Calculated properties

According to DFT-PBE, the (110) face of LaAl3Ge (I4mm) has a surface energy of 0.7 J/m2.
At the DFT-PBE level, the (110) surface of HgTe (F-43m) shows a surface energy of 0.1 J/m2.
According to DFT-r2SCAN, the (150) surface of LaCoSi2 (Cmcm) has a surface energy of 1.2 J/m2.
According to r2SCAN+rVV10, the (110) face of half-Heusler NbRhSn has a surface energy of 2.4 J/m2.
At the r2SCAN+rVV10 level, the (112) face of TlF (P4/nmm) shows a surface energy of 0.3 J/m2.
According to DFT-r2SCAN, the (111) face of NbIr3 (Pm-3m) has a surface energy of 2.8 J/m2.
At the DFT-r2SCAN level, the (10-11) face of HfTi2 (P6/mmm) shows a surface energy of 2.0 J/m2.
At the r2SCAN+rVV10 level, the (010) face of Na3TaI2F6 (P-1) shows a surface energy of 0.2 J/m2.
At the DFT-r2SCAN level, the (101) surface of Hf2Si (I4/mcm) shows a surface energy of 2.3 J/m2.
According to DFT-r2SCAN, the (210) face of michenerite (BiPdTe) has a surface energy of 0.6 J/m2.
According to DFT-r2SCAN, the (111) face of CaPt (Pm-3m) has a surface energy of 0.9 J/m2.
According to DFT-PBE, the (311) face of La2MgIr (Fm-3m) has a surface energy of 0.4 J/m2.
At the r2SCAN+rVV10 level, the (100) face of LiLu2Ru (Fm-3m) (alternative termination) shows a surface energy of 1.6 J/m2.
At the r2SCAN+rVV10 level, the (10-17) face of CdSn2Cl6 (R-3m) shows a surface energy of 0.1 J/m2.
According to r2SCAN+rVV10, the (001) face of Ba2Ru3ZnP4 (P4_2/mcm) (alternative termination) has a surface energy of 1.1 J/m2.
According to DFT-r2SCAN, the (110) surface of PtGa (P213) has a surface energy of 1.3 J/m2.